Computed values

* F/a-SiO2 at 4.1 F atoms nm⁻², Cl atom (bonded to Hf; one of 4 alike) of intact adsorbed HfCl4, surface concentration Γ = 0.69 nm⁻²: r2SCAN ΔSCF on r2SCAN+rVV10 geometries (remark: not checked against measurements; one small patch, and a learned potential made the glass; the surface is metastable, as it has a lower form) Cl 2p3/2 binding energy shift relative to Cl bonded to Hf in gas-phase HfCl4 -0.74 eV, initial-state Cl 2p3/2 chemical shift referenced to Hf-bonded Cl in the free HfCl4 molecule -0.06 eV, final-state contribution to the Cl 2p3/2 core-level shift relative to Cl bonded to Hf in gas-phase HfCl4 -0.68 eV